Simulation summary

formula & system & theory & remark & depth z of the projectile 1.3 fs into the simulation [Å] & depth z of the projectile 8.9 fs into the simulation [Å] & depth z of the projectile 16.7 fs into the simulation [Å] & depth z of the projectile 23.8 fs into the simulation [Å] & depth z of the projectile 27.8 fs into the simulation [Å] & depth z of the projectile 56.1 fs into the simulation [Å] \\
\hline
unterminated amorphous Al2O3 & one impact of a neutral 15 eV Ar atom, incident along the normal, aimed at a point 0.1 Å from the highest atom, which is O, on a line that passes 0.10 Å from O at the top and 1.49 Å from Al 0.5 Å below the top, slab at 0 K, depths below the host's highest atom, negative above it & r²SCAN molecular dynamics & one trajectory, not a mean; a learned potential made the glass & -3.34 & -2.69 & -2.04 & -1.54 & -1.33 & -0.69 \\